At the r²SCAN with HSE06 band edges level, Tm on ZnSe(110) (remark: this method failed a lab check: a barrier's change between two contacts on one III–V crystal; this method failed a lab check: a barrier's change between two nitrides or other such compounds on Si or Ge; 4f levels left out) shows an electron injection barrier of 0.103 eV and a hole injection barrier of 2.19 eV.
As measured, the interface of SiO2 with Ta2O5 has a conduction band offset of 3.1 eV (in size, film). At the r²SCAN+rVV10 with HSE06 band edges level, a monoclinic Ta$_{2}$O$_{5}$(100)/trigonal SiO$_{2}$(10$\bar{1}$0) heterostructure shows a valence band discontinuity ΔE$_{v}$ (positive if higher in Ta$_{2}$O$_{5}$) of 1.29 eV and a conduction band discontinuity ΔE$_{c}$ (positive if higher in Ta$_{2}$O$_{5}$) of -1.89 eV.
At the r2SCAN level, tetragonal Cu$_{4}$Li (space group I4/m) shows a bulk modulus of 116 GPa.
According to r2SCAN, AuPt/amorphous HfO$_{2}$ (remark: a learned potential made the glass) has a work function of the metal surface exposed by separating the interface of 5.29 eV and a work of separation with slabs frozen at the interface geometry of 1.14 J/m².
At the r²SCAN+rVV10 with HSE06 band edges level, a tetragonal AlInP$_{2}$(001) [zincblende (100)]/orthorhombic BaGeO$_{3}$(001) heterostructure shows a valence band discontinuity ΔE$_{v}$ (positive if higher in AlInP$_{2}$) of 3.12 eV and a conduction band discontinuity ΔE$_{c}$ (positive if higher in AlInP$_{2}$) of -0.203 eV.
According to r²SCAN+rVV10, orthorhombic AlInN$_{2}$(010) [wurtzite (10-10)]/cubic Si(100), coincidence cell 3 has a shortest interatomic distance across the interface of 1.75 Å and an interface dipole Δ of -1.22 eV.
At the r²SCAN+rVV10 with HSE06 band edges level, a trigonal BaZnO$_{2}$(10$\bar{1}$2)/tetragonal AlInAs$_{2}$(100) [zincblende (110)] heterostructure, coincidence cell 2 shows a valence band discontinuity ΔE$_{v}$ (positive if higher in BaZnO$_{2}$) of -2.24 eV and a conduction band discontinuity ΔE$_{c}$ (positive if higher in BaZnO$_{2}$) of 0.343 eV.
According to r²SCAN+rVV10, Pm-3m TiTc(110) on Cmcm Gd3NbO7(100) has a shortest interatomic distance across the interface of 2.05 Å and an interface dipole Δ of 1.93 eV.
At the r²SCAN+rVV10 with HSE06 band edges level, an antifluorite Li$_{2}$O(111)/A-type Nd$_{2}$O$_{3}$(0001) heterostructure (remark: 4f levels left out) shows a valence band discontinuity ΔE$_{v}$ (positive if higher in Li$_{2}$O) of 0.781 eV and a conduction band discontinuity ΔE$_{c}$ (positive if higher in Li$_{2}$O) of 2.18 eV.
At the a dielectric-dependent hybrid + spin-orbit coupling level, the Sr$_{0.5}$Ca$_{0.5}$Zr$_{0.75}$Hf$_{0.25}$O$_{3}$/PbTiO$_{3}$ heterojunction, strained to YSc$_{0.25}$In$_{0.75}$O$_{3}$ (001) (remark: this method failed a lab check: barrier for electrons) shows a conduction band discontinuity ΔE$_{c}$ (positive if higher in PbTiO$_{3}$) of -2.13 eV.
According to r²SCAN+rVV10 with HSE06 band edges, Immm LiC(011) on P63/mmc BN(0001), fit 2 has a valence band discontinuity ΔE$_{v}$ (positive if higher in LiC) of 0.576 eV and a conduction band discontinuity ΔE$_{c}$ (positive if higher in LiC) of -0.297 eV.
At the r²SCAN+rVV10 with HSE06 band edges level, a tetragonal CdSnAs$_{2}$(100)/cubic CoCr$_{2}$O$_{4}$(100) heterostructure shows a valence band discontinuity ΔE$_{v}$ (positive if higher in CdSnAs$_{2}$) of 1.63 eV and a conduction band discontinuity ΔE$_{c}$ (positive if higher in CdSnAs$_{2}$) of -2.03 eV.
At the r²SCAN+rVV10 level, Na3Sb(10-10)/Cu2ZnGeS4(103) shows a W$_{sep}$ of 0.827 J/m², a shortest interatomic distance across the interface of 2.50 Å and an interface dipole Δ of -2.18 eV.
According to r²SCAN+rVV10, P63/mmc LaSeF(0001) on R-3m Sb2Te3(0001) has a W$_{sep}$ of 0.244 J/m², a shortest interatomic distance across the interface of 3.18 Å and an interface dipole Δ of 0.0486 eV.
According to r²SCAN+rVV10 with HSE06 band edges, a Pt(111) contact to single-layer Sb$_{2}$Te$_{3}$ (remark: this method failed a lab check: a barrier's change between two contacts, against spectra) has an electron injection barrier of 0.0172 eV and a hole injection barrier of 0.717 eV.
According to r²SCAN+rVV10, I4/mmm In(101) on I41/amd Sn(100), fit 4 has a W$_{sep}$ of 1.06 J/m², a shortest interatomic distance across the interface of 3.02 Å and a ΔΦ (In relative to Sn) of -0.0528 eV.
According to r²SCAN+rVV10, hexagonal Ti$_{2}$InN(0001)/cubic YIr$_{2}$(111) has a W$_{sep}$ of 4.23 J/m², a shortest interatomic distance across the interface of 2.58 Å and a ΔΦ (Ti$_{2}$InN relative to YIr$_{2}$) of 1.35 eV.
At the r²SCAN with hybrid band edges level, the amorphous Al$_{0.6}$B$_{0.4}$O$_{0.6}$N$_{0.6}$/GaN insulator-semiconductor interface (remark: a learned potential made the glass) shows a ΔE$_{v}$ (hole barrier) of -0.105 eV.
At the r²SCAN+rVV10 level, R-3m B6O(01-12) on P21/m HfS3(001) shows a W$_{sep}$ of 1.41 J/m², a shortest interatomic distance across the interface of 1.94 Å and an interface dipole Δ of -0.178 eV.
At the r²SCAN+rVV10 level, orthorhombic Sb$_{2}$S$_{3}$(100)/rhombohedral Sb$_{2}$Te$_{3}$(0001) shows a W$_{sep}$ of 0.231 J/m², a shortest interatomic distance across the interface of 3.58 Å and an interface dipole Δ of 0.0636 eV.
At the r²SCAN+rVV10 with HSE06 band edges level, a trigonal BaMg$_{2}$P$_{2}$(0001)/zinc-blende ZnTe(110) heterostructure, coincidence cell 4 shows a valence band discontinuity ΔE$_{v}$ (positive if higher in BaMg$_{2}$P$_{2}$) of 0.220 eV and a conduction band discontinuity ΔE$_{c}$ (positive if higher in BaMg$_{2}$P$_{2}$) of -0.0578 eV.
According to r²SCAN+rVV10 with HSE06 band edges, a zinc-blende AlSb(111)B/trigonal BaMg$_{2}$As$_{2}$(0001) heterostructure, coincidence cell 2 has a valence band discontinuity ΔE$_{v}$ (positive if higher in AlSb) of -0.280 eV and a conduction band discontinuity ΔE$_{c}$ (positive if higher in AlSb) of -0.300 eV.
At the r²SCAN+rVV10 level, tetragonal TiAl(110)/cubic antiperovskite Ca$_{3}$PN(110) (remark: this method failed a lab check: work of separation) shows a W$_{sep}$ of 0.873 J/m².
According to r²SCAN+rVV10 with HSE06 band edges, a vertical WTeSe/MoSSe heterostructure of monolayers has a conduction band discontinuity ΔE$_{c}$ (positive if higher in WTeSe) of -0.249 eV.
At the r²SCAN+rVV10 level, the TaC(001) (rock salt type)–Cu(111) interface shows a W$_{sep}$ of 2.53 J/m², a W$_{ad}$ (capped at 2γ_metal) of 2.53 J/m², a Young–Dupré contact angle of 68.7 degrees and an equilibrium interface separation d$_{eq}$ of 2.27 Å.
At the HSE06 + spin-orbit coupling level, the In$_{0.875}$Ga$_{0.125}$As$_{0.8125}$P$_{0.1875}$/In$_{0.75}$Ga$_{0.25}$As$_{0.3125}$P$_{0.6875}$ heterojunction, strained to InP (001) shows a conduction band discontinuity ΔE$_{c}$ (positive if higher in In$_{0.75}$Ga$_{0.25}$As$_{0.3125}$P$_{0.6875}$) of 0.275 eV, a valence band discontinuity ΔE$_{v}$ (positive if higher in In$_{0.875}$Ga$_{0.125}$As$_{0.8125}$P$_{0.1875}$) of 0.265 eV, a calculated bandgap of In$_{0.875}$Ga$_{0.125}$As$_{0.8125}$P$_{0.1875}$ of 0.551 eV and a calculated bandgap of In$_{0.75}$Ga$_{0.25}$As$_{0.3125}$P$_{0.6875}$ of 1.09 eV.
At the r²SCAN+rVV10 level, tetragonal Ta$_{5}$Ge$_{3}$(110)/cubic C(110) (remark: this method failed a lab check: work of separation) shows a W$_{sep}$ of 5.21 J/m².
According to r²SCAN+rVV10 with HSE06 band edges, a fcc Pt(111) contact to γ-Sr$_{2}$GeSe$_{4}$(010) (remark: this method failed a lab check: a barrier's change between two metals on one substrate) has an electron injection barrier of 0.847 eV and a hole injection barrier of 1.79 eV.
At the r²SCAN+rVV10 level, B2 ErMg(110)/TiSi$_{2}$(001) [Fddd], coincidence cell 4 shows a W$_{sep}$ of 2.65 J/m², a shortest interatomic distance across the interface of 2.61 Å and a ΔΦ (ErMg relative to TiSi$_{2}$) of 0.160 eV.
At the a dielectric-dependent hybrid + spin-orbit coupling level, SrSnO3/SrHfO3 on SrHfO3(001) shows a valence band discontinuity ΔE$_{v}$ (positive if higher in SrSnO$_{3}$) of -0.0992 eV, a calculated bandgap of SrSnO$_{3}$ of 4.11 eV and a calculated bandgap of SrHfO$_{3}$ of 6.44 eV.
At the r²SCAN+rVV10 level, monolayer antimonene on Cr(110) shows an unrelaxed interfacial cleavage energy of 1.80 J/m², an interfacial separation d$_{int}$ of 2.39 Å, a work function Φ of the contact of 4.95 eV and a vacuum level (VL) shift due to the added sheet of -0.611 eV.
At the r²SCAN+rVV10 level, rhombohedral Bi$_{4}$Te$_{3}$(10$\bar{1}$1)/cubic CaS(100) shows a W$_{sep}$ of 0.335 J/m², a shortest interatomic distance across the interface of 3.10 Å and an interface dipole Δ of 1.07 eV.